Task: estimate the r2SCAN+rVV10 result for rhombohedral K2ICl (space group R-3m, No. 166).
Answer: K–Cl nearest-neighbor distance 3.18 angstrom and K–I nearest-neighbor distance 3.45 angstrom